DFT results

We ran r2SCAN+rVV10 on r2SCAN geometries on an extra Ta atom in hydrogenated amorphous silicon carbonitride (SiCN:H) with 39% H (charge +1, Fermi level at mid-gap, mean over cells' lowest sites) (remark: not checked against measurements; the glass is a bond-switching model) and found that its E_sol (ref. bulk Ta) is 2.06 eV and its dissolution energy with respect to a free Ta atom is -6.24 eV.
When amorphous TiSi with one added Ta atom (atom relaxed after insertion at the largest voids, unweighted mean over sites) is calculated with PBEsol on r2SCAN geometries (remark: not checked against measurements; a learned potential made the glass), the E_sol (ref. bulk Ta) is -0.02 eV.